Calculated properties

Crystal  Functional  Remark  Result
Mg GB diffusion in fcc Al (along the Σ7 (321)[1̄11] symmetric tilt GB)  DFT (PBEsol)  the same calculation in r2SCAN missed its lab check  energy of Mg in the substitutional position above its ground-state configuration there 0.00 eV; relative energy of the substitutional Mg–vacancy pair on Al sites, referenced to the most stable Mg state there 0.25 eV; relative stability of the Mg interstitial/interstitialcy (energy above the lowest-energy Mg state there) 0.32 eV
Mg migration along the Σ5 (310)[001] symmetric tilt grain boundary in fcc Cu  RPBE  the same calculation in r2SCAN missed its lab check  energy of Mg in the substitutional position above its ground-state configuration there 0.00 eV; relative energy of the substitutional Mg–vacancy pair on Cu sites, referenced to the most stable Mg state there 0.42 eV; relative stability of the Mg interstitial/interstitialcy (energy above the lowest-energy Mg state there) 0.22 eV
Mg diffusion in fcc Rh (bulk)  r2SCAN meta-GGA  this method missed its lab check  energy of Mg in the substitutional position above its ground-state configuration there 0.00 eV; relative energy of the substitutional Mg–vacancy pair on Rh sites, referenced to the most stable Mg state there 1.74 eV